We ran SOGGA11 on MoW$_{2}$Mn$_{6}$Pt$_{3}$ (space group C2/m, #12) (remark: doubtful: it includes the strain energy of another functional's geometry) and found that its mixing energy relative to MoMn$_{2}$Pt and WMn$_{2}$Pt in the P4/mmm structure is 0.333 meV per atom.